DFT results

compound, system, functional, remark, result
Si dangling bond back-bonded to three O atoms near the interface of SiO2 on the polar (0001) and (000-1) faces of 4H-SiC, "4.6 Å into the amorphous SiO2 from interface 1, the Si face, (0001), of 4H-SiC against SiO2, total charge 0, reaction: Si• + H2O → Si-OH + H", HISS, one path at one site in one model; a higher saddle may be missing; not checked against measurements, transition-state energy relative to the isolated neutral dangling bond and gas-phase H2O 0.80 eV
Si3≡Si• dangling bond near the HfO2/Si(001) interface, "0.7 Å into the Si from interface 2, the lower (001) face of Si against HfO2, total charge 0, reaction: Si• + H2O → Si-OH + H", r²SCAN, "one path at one site in one model; the released atom ends up bonded, not free; an end point may not be fully relaxed; more than one step, with one saddle converged; not checked against measurements", transition-state energy relative to the isolated neutral dangling bond and gas-phase H2O -0.45 eV
a Si dangling bond (backed by two Si and one O) near the interface of HfSiO4 on Si(001), "0.6 Å into the Si from interface 2, the lower (001) face of Si against HfSiO4, total charge 0, reaction: Si• + H2O → Si-OH + H", RPBE, "one path at one site in one model; the bonds that change differ from those named; the released atom ends up bonded, not free; not checked against measurements", transition-state energy relative to the isolated neutral dangling bond and gas-phase H2O 0.79 eV
arsenic dangling bond backed by two gallium atoms in the vicinity of the interface of Al2O3 with arsenic-terminated GaAs(001), "0.7 Å into the GaAs from interface 1, the upper As-terminated (001) face of GaAs against Al2O3, total charge 0, reaction: among the atoms of As• + H2O, a step that breaks O-H and forms As-H and Al-O", LC-ωPBE, one path at one site in one model; a more direct path may be much lower; not checked against measurements, transition-state energy relative to the isolated neutral dangling bond and gas-phase H2O -0.44 eV
a Ga dangling bond (backed by three N) near the interface of SiO2 on the polar faces of GaN, "0.7 Å into the GaN from interface 1, the Ga face, (0001), of GaN against SiO2, total charge 0, reaction: Ga• + H2O → Ga-OH + H", RPBE, "one path at one site in one model; the released atom ends up bonded, not free; more than one step, with one saddle converged; not checked against measurements", transition-state energy relative to the isolated neutral dangling bond and gas-phase H2O 1.05 eV
(001) silicon with a Si2N2O overlayer, "Si dangling bond (backed by three Si, a centre of the Pb family) near the interface, 0.8 Å into the Si from interface 1, total charge 0, reaction: Si• + H2O → Si-OH + H", LC-ωPBE, "one path at one site in one model; the bonds that change differ from those named; the released atom ends up bonded, not free; not checked against measurements", transition-state energy relative to the isolated neutral dangling bond and gas-phase H2O 1.20 eV
Ge•(O₂Ge) dangling bond near the Ge(001)/GeO2 boundary in interface model 2, "1.1 Å into the amorphous GeO2 from interface 1, total charge 0, reaction: Ge• + H2O → Ge-OH + H", r²SCAN, "one path at one site in one model; the released atom ends up bonded, not free; an end point may not be fully relaxed; more than one step, with one saddle converged; not checked against measurements", transition-state energy relative to the isolated neutral dangling bond and gas-phase H2O 1.26 eV
a Si dangling bond (backed by two Si and one O) near the interface of Al2O3 on Si(001), "0.6 Å into the Si from interface 2, the lower (001) face of Si against Al2O3, total charge 0, reaction: Si• + H2O → Si-OH + H", HISS, "one path at one site in one model; a route with other bond changes is lower; the released atom ends up bonded, not free; an end point may not be fully relaxed; not checked against measurements", transition-state energy relative to the isolated neutral dangling bond and gas-phase H2O 0.86 eV
"threefold-coordinated Ge atom bonded to two Ge and one O, close to the SiO2/Ge(001) interface", "0.6 Å into the Ge from interface 1, total charge 0, reaction: Ge• + H2O → Ge-OH + H", r²SCAN+rVV10, "one path at one site in one model; the bonds that change differ from those named; the released atom ends up bonded, not free; not checked against measurements", transition-state energy relative to the isolated neutral dangling bond and gas-phase H2O 0.58 eV; final-state energy relative to the isolated neutral dangling bond and gas-phase H2O 0.32 eV
N3≡Ga• dangling bond near the Si3N4/GaN polar-face interfaces, "0.6 Å into the GaN from interface 1, the Ga face, (0001), of GaN against Si3N4, total charge 0, reaction: Ga• + H2O → Ga-OH + H", r²SCAN+rVV10, "one path at one site in one model; the bonds that change differ from those named; the released atom ends up bonded, not free; not checked against measurements", transition-state energy relative to the isolated neutral dangling bond and gas-phase H2O 0.38 eV
Si DB (SiO2≡Si•) near the SiO2/strained Si0.75Ge0.25(110) interface (Si0.75Ge0.25 lattice-matched to Si), "1.4 Å into the amorphous SiO2 from interface 1, total charge 0, reaction: Si• + H2O → Si-OH + H", r²SCAN, "one path at one site in one model; the released atom ends up bonded, not free; an end point may not be fully relaxed; more than one step, with one saddle converged; not checked against measurements", transition-state energy relative to the isolated neutral dangling bond and gas-phase H2O 0.10 eV
"Si dangling bond bonded to two Si atoms and one Ge atom near the interface of a HfO2/SiO2 gate stack on strained Si0.75Ge0.25(001), Si0.75Ge0.25 at the in-plane lattice constant of Si", "0.4 Å into the Si0.75Ge0.25 from interface 1, the upper (001) face of Si0.75Ge0.25 against SiO2, total charge 0, reaction: Si• + H2O → Si-OH + H", RPBE, "one path at one site in one model; the released atom ends up bonded, not free; an end point may not be fully relaxed; not checked against measurements", transition-state energy relative to the isolated neutral dangling bond and gas-phase H2O 1.12 eV
an In dangling bond (backed by two P and one O) near the interface of Al2O3 on In-terminated InP(001), "0.4 Å into the InP from interface 2, the lower cation-terminated (001) face of InP against Al2O3, total charge 0, reaction: In• + H2O → In-OH + H", HSE06, "one path at one site in one model; the released atom ends up bonded, not free; not checked against measurements", transition-state energy relative to the isolated neutral dangling bond and gas-phase H2O 1.15 eV
a Si dangling bond (backed by three C) near the interface of Al2O3 on 4H-SiC(0001), "0.8 Å into the 4H-SiC from interface 1, the Si face, (0001), of 4H-SiC against Al2O3, total charge 0, reaction: Si• + H2O → Si-OH + H", HSE06, "one path at one site in one model; an end point may not be fully relaxed; more than one step, with one saddle converged; not checked against measurements", transition-state energy relative to the isolated neutral dangling bond and gas-phase H2O 0.35 eV
N3≡Ga• dangling bond near the Si3N4/Al0.25Ga0.75N polar-face interfaces, "0.6 Å into the Al0.25Ga0.75N from interface 1, the metal face, (0001), of Al0.25Ga0.75N against Si3N4, total charge 0, reaction: Ga• + H2O → Ga-OH + H", HISS, one path at one site in one model; the bonds that change differ from those named; a higher saddle may be missing; not checked against measurements, transition-state energy relative to the isolated neutral dangling bond and gas-phase H2O 0.81 eV